Computed values

According to r2SCAN+rVV10 with HSE06 band edges, Sr2SnS4(100) (Ama2) deposited on manganese dioxide (100) (P42/mnm) has a valence offset (film less substrate) of 0.627 eV and a conduction offset (film less substrate) of 2.44 eV.